amorphous InGaZnO4, O atom (bonded to 1 Ga and 3 Zn; 2.67 Å from the defect) at an O vacancy holding two H (charge +2; as one H on metal and a hydroxyl; the missing O was bonded to 3 In and 1 Zn; nearest metals In at 1.8 Å, Zn at 2.0 Å, In at 2.4 Å, In at 2.6 Å and Ga at 3.5 Å) by DFT-r2SCAN (remark: not checked against measurements; a learned potential made the glass; includes a lasting rearrangement of the glass; without the cell's charged background, about 0.2 eV higher per unit of positive charge; with the core hole its sign may differ) -> O 1s XPS binding energy shift (initial-state approximation) referenced to the mean of all O sites in the defect-free film 0.98 eV, change in the atom's initial-state O 1s binding energy on introducing the defect -0.02 eV
interstitial hydrogen just below the Ni/Si-terminated (010) surface of NiSi, axes b < a < c, 1.7 H atoms/nm², most stable site up to 2.15 Å deep by RPBE on rescaled rev-vdW-DF2 geometries (remark: the same calculation in rev-vdW-DF2 missed its lab check on pure metals) -> ΔE_abs for ½ H2(g) → H(abs) (exothermic negative) 0.89 eV, energy relative to the H adatom 1.22 eV
SiMe3(OMe) adsorbed on bare Si(100), with buckled dimers (p(2×2)), intact molecule, surface coverage 0.85 nm^-2 by CCSD(T)-corrected RPA+rSE//r2SCAN+rVV10 (remark: not checked against measurements; at best metastable, as a reacted form is lower in r2SCAN+rVV10) -> adsorption energy (negative if bound) -1.37 eV
bare α-Al2O3(0001), ordered monolayer of the amine C8H19N (R-NH2 → RNH2*, R = octyl) by rev-vdW-DF2 (remark: this kind of calculation missed its lab check) -> most favourable monolayer density in terms of energy per molecule (of 2.56, 3.41 and 5.11) 2.56 molecules/nm²
gas-phase reaction Y(tfac)3 → Y(tfac)2 + tfac, tfac: trifluoroacetylacetonato by a collision-limit estimate on ωB97M-V//PBE0-D3(BJ) (remark: not checked against measurements; the functionals disagree widely) -> upper bound on log10(k∞/s⁻¹) at 200 °C -36.4, upper bound on log10(k∞/s⁻¹) at 300 °C -26.4, upper bound on log10(k∞/s⁻¹) at 400 °C -19.3
freestanding 4-cation-layer (001) slab cleaved from bulk C2/m β-Ga2O3, indexed with a = 12.2 Å, b = 3.0 Å, c = 5.8 Å, no adsorbates by one-shot HSE06 on r2SCAN+rVV10 orbitals and geometries (remark: not checked against measurements; it may have no barrier to the lower form; only metastable; the k-mesh can miss a band edge) -> bulk-referenced EA on the higher-vacuum-level side of the slab 6.21 eV, depth of the bulk conduction band minimum below vacuum on the lower-vacuum-level side 4.79 eV
O vacancy in the vicinity of the a-InGaZnO4/a-SiO2 interface (model no. 2), 0.5 Å into the amorphous InGaZnO4 from interface 2, total charge 0, reaction: among the atoms of the O vacancy + H2, a step that breaks In-Si, Zn-O and H-H and forms In-O, In-O, In-O, In-H, Zn-O, Zn-O and Si-H by RPBE (remark: one path at one site in one model; a more direct path may be much lower; not checked against measurements) -> energy of the transition state with respect to the neutral site plus free H2 2.00 eV
amorphous Mo48Si12C40, melt-quenched by r2SCAN on PBEsol geometries (remark: some light atoms bonded to each other; a learned potential made the glass) -> density of states at the Fermi level 0.43 states/(eV atom)
polar Pca2₁ Hf0.5Zr0.5O2 containing Lu on 6.25% of cation sites together with compensating O-site vacancies on 1.56% of O sites, zero pressure, single Hf15Zr15Lu2O63 SQS realization, uniform (no nucleation or domain walls) switching through the tetragonal phase by DFT-PBEsol (remark: not checked against measurements) -> energy barrier for polarization reversal 43.8 meV per formula unit, end-point energy difference of the switching path (final minus initial) at fixed dopant arrangement 10.0 meV per formula unit, ½ΔP on switching, c-axis component 50.0 μC/cm2
clean molybdenum (110) surface, full inhibitor layer of pivalic acid (bound by tBuCOOH → C5H9O* + O* + ½ H2), A = 1.54 nm², θ = 2.6 molecules nm⁻² by optB88-vdW//r2SCAN+rVV10 (remark: r2SCAN+rVV10 missed its lab check on layers' densities and losses; the first product reacted further) -> mean per-molecule reaction energy (ΔE) -3.87 eV, re-adsorption reaction energy of the least strongly bound molecule -3.65 eV
Rh(100) substrate with a pseudomorphic Pt coating by DFT-PBEsol (remark: the same calculation in r2SCAN+rVV10 missed its lab check on wetting; the program warned about an electronic state) -> mean adatom binding energy in the first ML, gas-phase atom reference (positive = bound) 6.79 eV
dissociation of adsorbed MoOBr3 into adsorbed MoBr3 and O on Mo/N-terminated β-Mo2N(001) by harmonic transition-state theory on r2SCAN+rVV10//rev-vdW-DF2 (remark: the same calculation in rev-vdW-DF2 missed its lab check on barriers; a much lower path may exist; a reactant or product has no intact minimum) -> log10 of the forward rate coefficient in s⁻¹ at 200 °C -1.1, log10 of the forward rate coefficient in s⁻¹ at 300 °C 1.4, log10 of the forward rate coefficient in s⁻¹ at 400 °C 3.2
the reaction Ta(Cp)* → Ta(cyclo[CCHCHCHCH])* + H* on Al-terminated Al3Ta(110) by rev-vdW-DF2 (remark: this method puts whole depositions too far uphill) -> reaction energy for separately adsorbed reactants and products 0.81 eV
isolated ruthenium adatom at an A step on Ru(0001) by transition-state theory on RPBE with PBEsol's prefactor (remark: the same calculation in r2SCAN+rVV10 missed its lab check on barriers; the prefactor is assumed, and may be tenfold off) -> kex,down per path (T = 25 °C) 1200 s⁻¹, kex,down per path (T = 100 °C) 96000 s⁻¹, kex,down per path (T = 250 °C) 1.4e+07 s⁻¹, kex,down per path (T = 400 °C) 2.2e+08 s⁻¹
near-interface N-Si2 dangling bond in the Si3N4/Si(001) system, 0.0 Å into the Si from interface 2, total charge +1, reaction: among the atoms of N-H + H in a bond of the channel, a step that breaks Si-H and Si-H and forms Si-Si and N-H by r2SCAN + transition-state theory with a kT/h prefactor (remark: one path at one site in one model; a more direct path may be much lower; the reactants have a lower arrangement; the same calculation in HSE06 missed its lab check) -> common logarithm of the forward rate coefficient in s⁻¹, with zero-point correction, at 125 °C 7.8, common logarithm of the forward rate coefficient in s⁻¹, with zero-point correction, at 400 °C 10.1
adsorbate-free Ir(111), C atom (bonded to 3 H and C; one of 2 alike) of intact adsorbed AlMe2(OiPr), adsorbed at a surface density of 0.98 × 10¹⁴ per cm² by PBEsol ΔSCF on r2SCAN+rVV10 geometries (remark: not checked against measurements; partly dissociated, with a bond stretched by over 18%) -> core-level C 1s binding-energy shift (relative to C bonded to 3 H and C in gaseous AlMe2(OiPr), after adding the adsorbate-free surface's work function) -0.38 eV